DFT results

Within DFT (PBEsol), In4Al4P3As5 in Cm (remark: without LO-TO splitting) is found to have an ω_max(Γ) of 403 cm^-1.
Within DFT (PBEsol), cubic Ti₃TaN in Pm3̄m is found to have an average volume per atom of 14.1 Å³ per atom.
Within hybrid DFT (HSE06), KSr2InBr6 in R3 is found to have an effective mass of electrons of 0.88 m0.
tetragonal ZrVSi in P4/nmm was studied in DFT (r2SCAN), where its lattice constant a equals 3.679 Å, its unit cell dimension c equals 7.232 Å, its volumetric mass density equals 5.777 g/cm3 and its average nearest-neighbor distance equals 2.609 Å. In the lab, it shows a = 3.695, c = 7.212 Å (PbFCl type).
Ca2AgY in P4mm was studied in HISS+SOC, where its calculated electronic band gap equals 0.00 eV.
YRu2Sb2 in I4/mmm was studied in PBEsol+DMFT, where its largest lasting magnetic moment of any d shell in the paramagnetic regime equals 0.043 μB, its max. instantaneous d moment equals 1.424 μB and its quasiparticle mass renormalization equals 1.098.
Within N12, ScCoC2 in Amm2 is found to have an average volume per atom of 10.1 Å³ per atom.
Within DFT (PBEsol), rhombohedral LiLaTe₂ in R3̄m (remark: without LO-TO splitting) is found to have an ω_max(Γ) of 206 cm^-1.